Simulation summary

Hf$_3$Ta$_4$NbC$_8$ [P2/m], P$_{\mathrm{C}}$ (next to 3 Hf, 1 Nb and 2 Ta), site fraction 1/16 | HSE06 | electronic DOS in a window of about ±0.4 eV centered on the Fermi energy 0.240 states/eV per atom
Y$_6$AuSe$_5$ [C2/m], P$_{\mathrm{Se}}$ (site 3 of 3), P doping level: 20% | r2SCAN+SOC | electronic DOS in a window of about ±0.4 eV centered on the Fermi energy 0.402 states/eV per atom
Cs2UI6 [Fm-3m] | rMS-RPBEl (remark: doubtful) | electronic DOS in a window of about ±0.4 eV centered on the Fermi energy 0.770 states/eV per atom | spin polarization near the Fermi level 99.50 %
Y5Pt2Ag [Fmmm] | OFR2 | electronic DOS in a window of about ±0.4 eV centered on the Fermi energy 1.002 states/eV per atom